{"formula": "gaseous HCO⁺", "case": "singlet, cation of: formyl radical", "xc": "ωB97X-D3(BJ)", "stockholder (Hirshfeld) charge on C [e]": 0.58, "stockholder (Hirshfeld) charge on O [e]": 0.15, "stockholder (Hirshfeld) charge on H [e]": 0.27}
{"formula": "isolated neutral Kr–Te atom pair", "case": "lowest-energy electronic solution found, vs. two non-interacting atoms", "xc": "scalar-relativistic ωB97M-V", "remark": "not checked against measurements", "pair potential V(r) at r = 0.7 Å [eV]": 948.9, "pair potential V(r) at r = 0.8 Å [eV]": 578.4, "pair potential V(r) at r = 0.9 Å [eV]": 362.0, "pair potential V(r) at r = 1 Å [eV]": 236.0, "pair potential V(r) at r = 1.1 Å [eV]": 159.1, "pair potential V(r) at r = 1.2 Å [eV]": 109.3}